Computed values

Task: estimate the r²SCAN and r²SCAN+rVV10 result for BeCdTe2 in Pmc2_1, No. 26 (remark: signs depend on the cell's orientation).
Answer: purely electronic Pockels coefficient r33 -3.05 pm/V, purely electronic Pockels coefficient r23 1.39 pm/V, purely electronic Pockels coefficient r42 1.39 pm/V, purely electronic Pockels coefficient r51 0.86 pm/V and purely electronic Pockels coefficient r13 0.91 pm/V

Task: estimate the r2SCAN meta-GGA result for CsXeF7 in P213 (remark: signs depend on the cell's orientation).
Answer: purely electronic Pockels coefficient r41 -0.21 pm/V

Q: What does r2SCAN meta-GGA give for Sr4Mg3F14 in P-62m (remark: signs depend on the cell's orientation)?
A: The purely electronic Pockels coefficient r11 is 0.03 pm/V.

Q: What does r2SCAN meta-GGA give for Zn3MoN4 in Pmn21 (remark: signs depend on the cell's orientation)?
A: The purely electronic Pockels coefficient r51 is -1.31 pm/V, the purely electronic Pockels coefficient r13 is -1.38 pm/V, the purely electronic Pockels coefficient r33 is 1.87 pm/V, the purely electronic Pockels coefficient r23 is -1.43 pm/V and the purely electronic Pockels coefficient r42 is -1.31 pm/V.

Q: What does r2SCAN meta-GGA give for Cu2ZnSiTe3S in Cm (remark: signs depend on the cell's orientation)?
A: The purely electronic Pockels coefficient r42 is -5.35 pm/V, the purely electronic Pockels coefficient r23 is -5.56 pm/V, the purely electronic Pockels coefficient r13 is 2.78 pm/V, the purely electronic Pockels coefficient r51 is 2.47 pm/V, the purely electronic Pockels coefficient r33 is -1.85 pm/V and the purely electronic Pockels coefficient r53 is 1.22 pm/V.

Q: What does r2SCAN meta-GGA give for WSrN3 in P1, No. 1 (remark: signs depend on the cell's orientation)?
A: The purely electronic Pockels coefficient r11 is -0.85 pm/V, the purely electronic Pockels coefficient r33 is 3.16 pm/V, the purely electronic Pockels coefficient r13 is 2.27 pm/V, the purely electronic Pockels coefficient r51 is 2.97 pm/V, the purely electronic Pockels coefficient r32 is 0.74 pm/V and the purely electronic Pockels coefficient r53 is 2.48 pm/V.

Task: estimate the r2SCAN meta-GGA result for Ge3N4 in P31c, No. 159 (remark: signs depend on the cell's orientation).
Answer: purely electronic Pockels coefficient r11 -0.29 pm/V, purely electronic Pockels coefficient r13 0.29 pm/V, purely electronic Pockels coefficient r51 0.29 pm/V and purely electronic Pockels coefficient r33 -0.20 pm/V

Q: What does r2SCAN meta-GGA give for AlCaSiN3 in P2_1, No. 4 (remark: signs depend on the cell's orientation)?
A: The purely electronic Pockels coefficient r22 is 0.42 pm/V, the purely electronic Pockels coefficient r12 is -0.23 pm/V, the purely electronic Pockels coefficient r61 is -0.23 pm/V, the purely electronic Pockels coefficient r52 is 0.10 pm/V, the purely electronic Pockels coefficient r41 is 0.10 pm/V and the purely electronic Pockels coefficient r43 is -0.24 pm/V.

Task: estimate the r2SCAN meta-GGA result for ordered In0.5Al0.5N in Pmc2_1, No. 26 (remark: signs depend on the cell's orientation).
Answer: purely electronic Pockels coefficient r13 0.58 pm/V, purely electronic Pockels coefficient r33 0.28 pm/V, purely electronic Pockels coefficient r51 0.56 pm/V, purely electronic Pockels coefficient r23 -0.33 pm/V and purely electronic Pockels coefficient r42 -0.32 pm/V

Q: What does r2SCAN meta-GGA give for ordered Mg0.25Zn0.75S in I-42m, No. 121 (remark: signs depend on the cell's orientation)?
A: The purely electronic Pockels coefficient r63 is 1.12 pm/V and the purely electronic Pockels coefficient r41 is 1.12 pm/V.

Q: What does r²SCAN and r²SCAN+rVV10 give for Ba2OS in Pmn2_1, No. 31 (remark: signs depend on the cell's orientation)?
A: The purely electronic Pockels coefficient r33 is 2.80 pm/V, the purely electronic Pockels coefficient r51 is -0.90 pm/V, the purely electronic Pockels coefficient r42 is -0.68 pm/V, the purely electronic Pockels coefficient r13 is -0.90 pm/V and the purely electronic Pockels coefficient r23 is -0.68 pm/V.

Q: What does r2SCAN meta-GGA give for Cu2Ba2SeSF2 in P4mm, No. 99 (remark: signs depend on the cell's orientation)?
A: The purely electronic Pockels coefficient r51 is -0.04 pm/V, the purely electronic Pockels coefficient r13 is -0.03 pm/V and the purely electronic Pockels coefficient r33 is -0.07 pm/V.